{"formula": "TiP4", "sg": "C2/c", "xc": "r2SCAN meta-GGA", "elastic stiffness C11 [GPa]": 221, "elastic stiffness C12 [GPa]": 81.2, "elastic stiffness C13 [GPa]": 30.7, "elastic stiffness C22 [GPa]": 181, "elastic stiffness C23 [GPa]": 23.9, "elastic stiffness C33 [GPa]": 199}